Computed values

- GeHMe(NMe2)2, 100 °C: PySCF (B3LYP, small basis) transition-state energy on oxide 0.18 eV, oxide-surface reaction energy -0.56 eV, log₁₀(selectivity for oxide) 10.4, log10 of the fractional coverage of the slower surface -9.96
- SiH2(N1CCCCC1)2 at a temperature of 100 °C: B3LYP-D3(BJ) transition-state energy on oxide 0.11 eV, oxide-surface reaction energy -0.75 eV
- SiH3(NMe2), 350 °C: our DFT code (PBE-D3) transition-state energy on oxide 0.10 eV, oxide-surface reaction energy -0.52 eV, log₁₀(selectivity for oxide) 4.17, common logarithm of the pressure–time product needed to coat the hole, in Pa·s 2.75
- SiH3(N(C(C)(C)C)C(C)(C)C), 200 °C: our DFT code (PBE-D3) transition-state energy on oxide 0.01 eV, oxide-surface reaction energy -0.95 eV
- GeHMe2(NEt2), 120 °C: our DFT code (PBE-D3) transition-state energy on oxide -0.07 eV, oxide-surface reaction energy -0.56 eV, log₁₀(selectivity for oxide) 9.62, common logarithm of the pressure–time product needed to coat the hole, in Pa·s 2.47
- Me(CF3)BCl at a temperature of 100 °C: our DFT code (PBE-D3) transition-state energy on oxide -0.03 eV, oxide-surface reaction energy -0.50 eV, log₁₀(selectivity for oxide) -3.06
- GeH2(OMe)2, 200 °C: B3LYP-D3(BJ) transition-state energy on oxide 0.39 eV, oxide-surface reaction energy -0.18 eV
- SnMe3(NMe2), 300 °C: our DFT code (PBE-D3) transition-state energy on oxide -0.62 eV, oxide-surface reaction energy -0.68 eV, log₁₀(selectivity for oxide) 6.54, common logarithm of the pressure–time product needed to coat the hole, in Pa·s 1.51